{"formula": "amorphous SiO2 with 4.1 Si-CH3 per nm²", "case": "C atom (in C7H6O; bonded to H, O and C, and to C of the surface) of reacted benzaldehyde (turned into C8H9O (with CH3 from the slab, on Si)), coverage 0.69 per nm²", "xc": "HSE06 ΔSCF on r2SCAN+rVV10 geometries", "remark": "its lab check passed, but had no case like this; one small patch, and a learned potential made the glass; other products may be lower", "core-level C 1s binding energy (from the vacuum level of the adsorbate-free surface, calibrated to one measured line) [eV]": 291.23}